{"compound": "Co2Ir4GaAl", "space_group": "P4/mmm", "method": "DFT-PBEsol", "electronic DOS in a window of about ±0.2 eV centered on the Fermi energy [states/eV per atom]": 1.134, "spin polarisation near the Fermi level [%]": -59.09, "maximum atom-resolved spin moment [μB]": 1.891, "orbital part of the moment on the most strongly magnetic element [μB]": 0.079, "Hill shear modulus [GPa]": 81.84, "polycrystalline Young's modulus (Hill) [GPa]": 222.4}
{"compound": "Mg4CuGa", "space_group": "I422", "system": "at 8 GPa", "method": "mBEEF", "electronic DOS in a window of about ±0.2 eV centered on the Fermi energy [states/eV per atom]": 0.344}
{"compound": "C38H22", "space_group": "P21/c", "system": "0.5 GPa", "method": "TASK", "hole eff. mass (directional harmonic avg.) [m_0]": 3.231}
{"compound": "AgAsIn2S2", "space_group": "I-4m2", "method": "DFT (LDA)", "volume [Å³ per atom]": 24.4}